The reaction SiH2(g) + H* → SiH3* (insertion in a surface bond) at a surface Si atom at a step's edge on H-terminated Si(001)-(2×1) stepped surface whose SB step edges are not rebonded (4.73 nm² surface cell) was studied in ωB97M-V//r2SCAN+rVV10 with a CCSD(T) cluster correction (remark: not checked against measurements; a structure isn't fully relaxed), where its pre-reaction adsorption energy, negative when bound equals -0.86 eV and its product energy referenced to the separated reactants equals -2.61 eV. The etch step (*NH)SiF3 + H2O(g) → *NH2 + SiF3(OH)(g) (H2O breaking the last Si-N back bond) on α-cristobalite SiO2(101) with 4.9 single silanols per nm² (1.63 nm² cell) was studied in RPBE//r2SCAN+rVV10 (remark: not checked against measurements), where its initial-state adsorption energy E_ad (negative for binding) equals -0.49 eV, its relative energy of the separated products (separated reactants = 0) equals -0.43 eV, its reaction energy E_rxn (separated reactants to separated products, best of the sites sampled) equals -0.50 eV and its adsorbed product complex energy with respect to the isolated reactants equals -0.90 eV.